DFT results

- CH₃N(CH)CH₃ on Cu(111): RPBE//rev-vdW-DF2 (remark: the same calculation in rev-vdW-DF2 missed its lab check) ΔE_f (vs. CH₄(g), NH₃(g), H₂(g)) 4.80 eV
- CH₂CC(O)CHCCC on Ir(211): RPBE//rev-vdW-DF2 (remark: the same calculation in rev-vdW-DF2 missed its lab check) ΔE_f (vs. CH₄(g), H₂O(g), H₂(g)) 10.41 eV
- cyclo[C(CHCH2)CHCHCHCH] adsorbed on Al/Ir-terminated IrAl(110): rev-vdW-DF2 (remark: this method missed its lab check) ΔE_form (ref. CH₄(g) and H₂(g)) 6.07 eV
- interstitial H₂ in a-InGaZnO with In:Ga:Zn = 1:2:1, mean of sites neighboring voids, ε_F at the CBM, chemical potential set by H₂ gas: HSE06 (relaxed in HSE06) (remark: a learned potential made the glass; not checked against measurements) formation energy of intact H₂ in charge state 0 0.21 eV
- MoCl on the Si-terminated tetragonal MoSi₂(112) surface at an initial O coverage of 12.1 atoms/nm², lateral cell area: 1.24 nm²: r²SCAN+rVV10//rev-vdW-DF2 (remark: the same calculation in rev-vdW-DF2 missed its lab check on clean surfaces; the surface itself rearranges; the layer rearranges into a higher form than its reference, and a lower one may exist; an adsorbed atom has sunk below the surface; the layer has a lower arrangement that the search missed; may include a further rebuilding of the surface) formation energy w.r.t. Mo(s) + HCl(g) + H₂(g) 0.62 eV, coverage-induced change in adsorption energy from the clean surface (positive if weaker) 2.21 eV
- interstitial H₂ in amorphous Ga-Zn-O (Ga:Zn = 1:2), mean of sites neighboring voids, ε_F at the CBM, chemical potential set by H₂ gas: HSE06 (remark: a learned potential made the glass; not checked against measurements) formation energy of intact H₂ in charge state 0 0.07 eV
- Cl dopant at the O site of amorphous In-Ga-O with cation ratio In:Ga = 1:5, O site whose first shell was Ga at 1.89, 1.93, 2.06 and 2.28 Å, electron chemical potential at the CBM, atomic chemical potentials set by ½Cl₂ and ½O₂: DD-PBE0 (remark: a learned potential made the glass; not checked against measurements; one site in one model; includes a lasting rearrangement of the glass; a lower form of another sort isn't counted) defect formation energy, q = +1 2.42 eV
- interstitial H in amorphous In-Ga-Zn-O with an In:Ga:Zn atomic ratio of 2:3:1, mean over 4 sites with 2 In around the site, Fermi level at the conduction band minimum, against ½H2: HSE06 (remark: a learned potential made the glass; not checked against measurements) formation energy in charge state -1 (hydride configurations only for charge -1) 1.04 eV
- adsorbed TiBr₂ on Si–Ti-terminated C54-TiSi₂(131) (lattice constants ordered a < b < c): optB88-vdW//rev-vdW-DF2 (remark: the same calculation in rev-vdW-DF2 missed its lab check) formation energy w.r.t. Ti(s) + HBr(g) + H₂(g) -5.46 eV
- V_O+2H complex in a-InGaO (In:Ga = 3:1), mean over sites, E_F = E_c, versus ½O₂ and ½H₂: r2SCAN (remark: a learned potential made the glass; not checked against measurements) defect formation energy, q = +2 2.09 eV, defect formation energy, q = 0 4.28 eV
- Al(Me-amd)(C2H5) adsorbed on Al-terminated RuAl(100), Me-amd: N,N'-dimethylacetamidinate: optB88-vdW//rev-vdW-DF2 (remark: the same calculation in rev-vdW-DF2 missed its lab check) formation energy relative to Al(s), CH₄(g), NH₃(g) and H₂(g) 3.04 eV
- cyclic fragment cyclo[C(CHCH₂)CCHCHCH] on the Si-terminated IrSi(011) slab (cell axes b < a < c): r²SCAN+rVV10//rev-vdW-DF2 (remark: the same calculation in rev-vdW-DF2 missed its lab check) ΔE_form (ref. CH₄(g) and H₂(g)) 7.78 eV
- Cl on O's site in amorphous In-Ga-Zn oxide (In:Ga:Zn = 4:2:3), at an O site originally bonded to Ga at 1.89 Å, Ga at 1.92 Å, In at 2.29 Å, In at 2.30 Å, Fermi level at the conduction band minimum, against ½Cl2 and ½O2: HISS (remark: a learned potential made the glass; not checked against measurements; one site in one model; includes a lasting rearrangement of the glass) defect formation energy, q = -1 4.17 eV
- cyclo[CH(SiH)CHCHCHCH] adsorbate on the Si-terminated (110) surface of Mo₃Si: RPBE//rev-vdW-DF2 (remark: the same calculation in rev-vdW-DF2 missed its lab check; some starts fell apart, so it may be short-lived) ΔE_f (vs. SiH₄(g), CH₄(g), H₂(g)) 6.07 eV
- CHNC on Mo(111): optB88-vdW//rev-vdW-DF2 (remark: the same calculation in rev-vdW-DF2 missed its lab check) ΔE_f (vs. CH₄(g), NH₃(g), H₂(g)) 2.21 eV
- HfN(100) slab with Hf/N termination carrying adsorbed Hf(N(CH₃)₂)2: r²SCAN+rVV10//rev-vdW-DF2 (remark: the same calculation in rev-vdW-DF2 missed its lab check; the program warned about an electronic state) formation energy relative to Hf(s), CH₄(g), NH₃(g) and H₂(g) 1.37 eV
- ring-C6 adsorbed on Al-terminated γ-TiAl(110), ring-C6: a ring of bare carbon atoms: rev-vdW-DF2 (remark: this method missed its lab check; the surface itself rearranges) ΔE_form (ref. CH₄(g) and H₂(g)) 9.69 eV
- Cp adsorbed on Ru(10-11): RPBE//rev-vdW-DF2 (remark: the same calculation in rev-vdW-DF2 missed its lab check) ΔE_form (ref. CH₄(g) and H₂(g)) 5.35 eV
- single F-for-O substitution in an amorphous oxide with cation composition In:Ga:Zn = 2:2:1, O site, pre-defect bonds to In of 2.05/2.07/2.14 Å, E_F = E_C, vs. ½F₂ and ½O₂: HISS (remark: a learned potential made the glass; not checked against measurements; one site in one model; includes a lasting rearrangement of the glass) defect formation energy, q = -1 0.47 eV
- oxygen vacancy near the Al₂O₃/Al₀.₂₅Ga₀.₇₅N(0001) interface, depth 3.2 Å in a-Al₂O₃ from interface 2 with the N face (0001̄) of Al₀.₂₅Ga₀.₇₅N, site with 3 Al neighbours, E_F = E_V(Al₀.₂₅Ga₀.₇₅N), referenced to isolated O₂ molecules: HISS (remark: one site in one model; not checked against measurements) formation energy (q = +1) 2.88 eV, formation energy (q = 0) 6.91 eV
- surface-bound H atom on Al-terminated Al₃Ta(110): rev-vdW-DF2 (remark: this method missed its lab check) formation energy referenced to gas-phase H₂ 0.06 eV
- Ta(NH3)F3 adsorbed on N-terminated ε-TaN(10-11): RPBE//rev-vdW-DF2 (remark: the same calculation in rev-vdW-DF2 missed its lab check) formation energy relative to Ta(s), HF(g), NH₃(g) and H₂(g) -5.20 eV
- TiCl adsorbed on Si-terminated TiSi(210) (axes b < c < a): optB88-vdW//rev-vdW-DF2 (remark: the same calculation in rev-vdW-DF2 missed its lab check) formation energy w.r.t. Ti(s) + HCl(g) + H₂(g) -1.47 eV
- N dopant at the O site of amorphous In-Zn-O with cation ratio In:Zn = 1:1, O site whose first shell was In at 2.08, 2.09, 2.26 and 2.33 Å, electron chemical potential at the CBM, atomic chemical potentials set by ½N₂ and ½O₂: HISS (remark: a learned potential made the glass; not checked against measurements, and a related check on crystals missed; one site in one model) defect formation energy, q = +1 6.46 eV
- CH₃N(CH)CH₂CH₂N(CH₃)CH₃ on Al/Ni-terminated NiAl(110): RPBE//rev-vdW-DF2 (remark: the same calculation in rev-vdW-DF2 missed its lab check) ΔE_f (vs. CH₄(g), NH₃(g), H₂(g)) 8.65 eV
- single N-for-O substitution in an amorphous oxide with cation composition In:Ga:Zn = 1:3:2, O site, pre-defect bonds to Ga of 1.87/1.87/1.88 Å, E_F = E_C, vs. ½N₂ and ½O₂: HISS (remark: a learned potential made the glass; not checked against measurements, and a related check on crystals missed; a single hole may be bound too weakly; one site in one model) defect formation energy, q = 0 4.56 eV
- interstitial N₂ in a-InGaZnO with In:Ga:Zn = 2:1:1, relative to N₂ gas with E_F at the conduction band minimum, for a void-adjacent site whose q = 0 configuration is N₂ bound end-on to Zn at 2.40 Å, distal N not metal-bound: HSE06 (remark: a learned potential made the glass; not checked against measurements; without dispersion; one site in one model) defect formation energy, q = 0 1.65 eV
- F dopant at the O site of amorphous In-Ga-O with cation ratio In:Ga = 2:1, O site whose first shell was In at 2.08, 2.14, 2.15 and 2.40 Å, electron chemical potential at the CBM, atomic chemical potentials set by ½F₂ and ½O₂: r2SCAN (remark: a learned potential made the glass; not checked against measurements; one site in one model) defect formation energy, q = +1 -1.70 eV
- Co(CH₂CHCH)_ad on the mixed Co–Si termination of CoSi(100) already covered by Si adatoms at an areal density of 15.4 nm⁻², lateral cell area: 1.17 nm²: optB88-vdW//rev-vdW-DF2 (remark: the same calculation in rev-vdW-DF2 missed its lab check on clean surfaces; the surface itself rearranges) formation energy w.r.t. Co(s) + CH₄(g) + H₂(g) 2.12 eV, coverage-induced change in adsorption energy from the clean surface (positive if weaker) -0.96 eV
- CCHCHCHCCH₂CH₂CHO on Rh(111): optB88-vdW//rev-vdW-DF2 (remark: the same calculation in rev-vdW-DF2 missed its lab check; some starts fell apart, so it may be short-lived) ΔE_f (vs. CH₄(g), H₂O(g), H₂(g)) 7.14 eV
- CH₃CHCH on Co/Si-terminated CoSi₂(110): optB88-vdW//rev-vdW-DF2 (remark: the same calculation in rev-vdW-DF2 missed its lab check) ΔE_form (ref. CH₄(g) and H₂(g)) 1.89 eV
- N₂ as a molecular interstitial in a low-density model of amorphous InGaZnO₄ at 5.24 g/cm³, mean of sites neighboring voids, ε_F at the CBM, chemical potential set by N₂ gas: HSE06 (relaxed in HSE06) (remark: a learned potential made the glass; not checked against measurements; without dispersion) defect formation energy, q = 0 0.12 eV